With DD-PBE0 on HSE06 geometries, we obtain for a Hf-on-Al substitution in α-aluminium oxide [R-3c, No. 167] (charge 0, spin 1/2, about C3 symmetry, nucleus: Al with 6 O at 1.84 to 1.97 Å, 3.62 Å from the atom with the most spin, mean of 3 alike) (remark: the isotropic part lacks core polarization) a ²⁷Al isotropic hyperfine coupling constant of 2.01 MHz and a ²⁷Al anisotropic hyperfine constant b (A∥ = a + 2b) of 0.31 MHz.